{"formula": "rhombohedral Sc₂AsSe(112̄0) surface", "sg": "R3̄m", "case": "9.5 Å thick film", "xc": "hybrid DFT (HSE06)", "DOS near EF (about ±0.2 eV) [states/eV per atom]": 0.377}
{"formula": "orthorhombic CaAu₅GaGe", "sg": "Imm2", "xc": "SevenNet-0 (machine-learned potential)", "remark": "doubtful: the cell and its end members may not have kept one structure", "mixing energy relative to CaAu₅Ga₂ and CaAu₅Ge₂ in the Immm structure [meV per atom]": -1.093}
{"formula": "CaHOF", "sg": "Pmn21", "case": "(100) surface, 5.3 Å film", "xc": "DFT-PBEsol", "ionization potential [eV]": 5.09}
{"formula": "orthorhombic HfTa₃C₄", "sg": "Cmmm", "case": "point defect V_Ta[0] (site 2 of 2), supercell size: 32 atoms", "xc": "DFT (LDA)", "DOS near EF (about ±0.4 eV) [states/eV per atom]": 0.252}
{"formula": "hexagonal MgPbSSe(112̄0) surface", "sg": "P6̄m2", "case": "7.9 Å thick film", "xc": "DFT-PBEsol", "γ_surf [J m-2]": 0.34}
{"formula": "tetragonal SrCuSF(100) surface", "sg": "P4/nmm", "case": "13.6 Å thick film", "xc": "DFT-PBEsol", "electron affinity [eV]": 2.09}
{"formula": "Na2TlPS4", "sg": "I-42m", "case": "(100) surface, 14.1 Å film", "xc": "SOGGA", "ionization potential [eV]": 5.63}
{"formula": "orthorhombic Au₂Ag(100) surface", "sg": "Cmcm", "case": "4.1 Å thick film", "xc": "r²SCAN+D3(BJ)", "remark": "doubtful", "work function [eV]": 4.88}
{"formula": "orthorhombic Tb₂Co₂Al", "sg": "Immm", "xc": "DFT-PBEsol", "formation energy [eV atom⁻¹]": -0.39}
{"formula": "orthorhombic Tl₄InI₅", "sg": "Immm", "xc": "DFT (r2SCAN)", "remark": "doubtful", "electron effective mass [m0]": 0.31}
{"formula": "hexagonal KPbBi(101̄0) surface", "sg": "P6₃mc", "case": "4.0 Å thick film", "xc": "MVS", "ionization potential [eV]": 4.36}
{"formula": "cubic NaCaCoH₆(110) surface", "sg": "F4̄3m", "case": "9.8 Å thick film", "xc": "HSEsol", "calculated minimum direct band gap [eV]": 4.157}
{"formula": "orthorhombic MgLa₂O₄(110) surface", "sg": "Cmce", "case": "12.5 Å thick film", "xc": "DFT (LDA)", "ionization potential [eV]": 5.02}
{"formula": "Ag2ZnSiS4", "sg": "Pc", "xc": "DD-PBE0", "calculated maximum bandgap in the neighbourhood of the Fermi energy [eV]": 3.040, "calculated HOMO-LUMO energy gap ΔEHL [eV]": 3.040, "observed": "band gap = 3.28 eV (monoclinic, direct)"}
{"formula": "orthorhombic Pb₃O₄", "sg": "Pbam", "case": "point defect Pd_Pb (site 1 of 2), 1 out of 12", "xc": "DFT (r2SCAN)", "remark": "doubtful", "length of lattice vector a [angstrom]": 6.901}
{"formula": "monoclinic YTiCu₃Pd₃", "sg": "Pm", "xc": "DFT (r2SCAN)", "ρ [g/cm³]": 8.797, "mean nearest-neighbor separation [angstrom]": 2.606, "length of lattice vector a [angstrom]": 5.013, "unit-cell edge length b [angstrom]": 4.476, "lattice parameter c [angstrom]": 5.441, "β (conventional cell) [degrees]": 91.42}